DFT results

cesium hydroxide in Pnma by GW (G0W0 from r²SCAN) => calculated direct band gap 6.66 eV, quasiparticle weight at the valence band maximum 0.77, QP weight at the CBM 0.87, calculated band gap including spin-orbit coupling 6.66 eV, calculated direct band gap with SOC 6.66 eV
TlBaO2Br in Cmcm by DFT-HSE06 => calculated direct band gap 4.00 eV, calculated band gap including spin-orbit coupling 3.70 eV, calculated direct band gap with SOC 4.01 eV
Ba2ZnSi2O7 in C2/c by GW (G0W0 from r²SCAN) => calculated direct band gap 7.18 eV, quasiparticle weight at the valence band maximum 0.79, QP weight at the CBM 0.86, calculated band gap including spin-orbit coupling 7.01 eV, calculated direct band gap with SOC 7.18 eV
FrPbCl3 in P4/mbm by DFT-HSE06 => calculated direct band gap 2.86 eV, calculated band gap including spin-orbit coupling 1.72 eV, calculated direct band gap with SOC 1.72 eV
HgMn4S8 in P-1 by DFT-HSE06 => calculated direct band gap 0.97 eV
Li4Bi2O5 in P-1 by DFT-HSE06 => calculated direct band gap 3.59 eV, calculated band gap including spin-orbit coupling 3.47 eV, calculated direct band gap with SOC 3.49 eV
Tb3Si2O6Cl5 in C2/m by DFT-HSE06 (remark: 4f levels left out) => calculated direct band gap 6.24 eV
Na3DyBi2S6 in C2/m by DFT-HSE06 (remark: 4f levels left out) => calculated direct band gap 2.96 eV
Cr2OSe in P21/m by DFT-HSE06 => calculated direct band gap 2.03 eV
CoFeRhSe4 in P4122 by DFT-HSE06 => calculated direct band gap 1.30 eV
Ac2(CN2)S2 in C2/m by DFT-HSE06 => calculated direct band gap 4.32 eV, calculated band gap including spin-orbit coupling 4.07 eV, calculated direct band gap with SOC 4.30 eV
Rb2Pt(IO3)6 in R-3 by DFT-HSE06 => calculated direct band gap 4.07 eV, calculated band gap including spin-orbit coupling 3.90 eV, calculated direct band gap with SOC 4.02 eV